Simulation summary

[rev-vdW-DF2] adsorbate-free RuAl(110), ordered monolayer of the amine C6H7N (R-NH2 → RNH2*, R = phenyl), coverage 3.19 molecules nm⁻², 2 per surface cell (remark: not checked against measurements; r2SCAN+rVV10's magnetism here may be an artefact): Φ_bare = 4.95 eV
[rev-vdW-DF2] clean Al(111) single-crystal surface, ordered monolayer of the phosphonic acid C18H39O3P (R-PO(OH)2 → RPO3H* + ½ H2, R = octadecyl), coverage 4.15 molecules nm⁻², 2 per surface cell (remark: not checked against measurements): Φ_bare = 4.25 eV
[rev-vdW-DF2] bare Ir(111), ordered monolayer of the thiol C6H6S (R-SH → RS* + ½ H2, R = phenyl), 4.49 molecules per nm², 2 per cell (remark: not checked against measurements): Φ_bare = 5.79 eV
[optB88-vdW on rev-vdW-DF2 geometries] clean Pd(111) single-crystal surface, ordered monolayer of the carboxylic acid C7H6O2 (R-COOH → RCOO* + ½ H2, R = phenyl), coverage 4.36 molecules nm⁻², 2 per surface cell (remark: not checked against measurements; r2SCAN+rVV10's magnetism here may be an artefact; noisy by about 0.05 eV): Φ_bare = 5.58 eV
[optB88-vdW on rev-vdW-DF2 geometries] bare Rh(111), ordered monolayer of the phosphonic acid C12H24F3O3P (R-PO(OH)2 → RPO3H* + ½ H2, R = 12,12,12-trifluorododecyl), 3.22 molecules per nm², 1 per cell (remark: not checked against measurements; noisy by about 0.05 eV): Φ_bare = 5.47 eV
[optB88-vdW on rev-vdW-DF2 geometries] bare Ag(111), ordered monolayer of the thiol C6HF5S (R-SH → RS* + ½ H2, R = pentafluorophenyl), 2.78 molecules per nm², 1 per cell (remark: not checked against measurements; noisy by about 0.05 eV): Φ_bare = 4.79 eV
[optB88-vdW on rev-vdW-DF2 geometries] clean Ni(111) single-crystal surface, ordered monolayer of the alkyne C14H26 (R-C≡CH → RCC* + ½ H2, R = dodecyl), coverage 3.85 molecules nm⁻², 1 per surface cell (remark: not checked against measurements; noisy by about 0.05 eV): Φ_bare = 5.39 eV
[optB88-vdW on rev-vdW-DF2 geometries] clean Au(111) single-crystal surface, ordered monolayer of the sulfonic acid C18H38O3S (R-SO3H → RSO3* + ½ H2, R = octadecyl), coverage 3.43 molecules nm⁻², 1 per surface cell (remark: not checked against measurements; noisy by about 0.05 eV; without the herringbone reconstruction): Φ_bare = 5.46 eV
[optB88-vdW on rev-vdW-DF2 geometries] clean Ru(0001) single-crystal surface, ordered monolayer of the alkyne C12H5F17 (R-C≡CH → RCC* + ½ H2, R = 1H,1H,2H,2H-perfluorodecyl), coverage 2.27 molecules nm⁻², 1 per surface cell (remark: not checked against measurements; noisy by about 0.05 eV): Φ_bare = 5.32 eV
[optB88-vdW on rev-vdW-DF2 geometries] clean W(110) single-crystal surface, ordered monolayer of the phosphonic acid C18H39O3P (R-PO(OH)2 → RPO3H* + ½ H2, R = octadecyl), coverage 4.04 molecules nm⁻², 2 per surface cell (remark: not checked against measurements; noisy by about 0.05 eV): Φ_bare = 5.07 eV
[rev-vdW-DF2] adsorbate-free RuO2(110), ordered monolayer of the thiol C4H10S (R-SH → RS* + H*, R = butyl, H* on a surface anion), coverage 3.4 molecules nm⁻², 2 per surface cell (remark: not checked against measurements; r2SCAN+rVV10's magnetism here may be an artefact): Φ_bare = 5.68 eV